C on Si's site near the interface of nitrided SiO2 on the polar faces of 4H-SiC, 3.9 Å into the 4H-SiC from interface 2, the C face, (000-1), of 4H-SiC against nitrided SiO2, at a site bonded to 4 C by HISS (remark: one site in one model; the same calculation in HSE06 missed its lab check) → Fermi level above the 4H-SiC VBM at which charge states +1 and 0 have equal formation energy 0.03 eV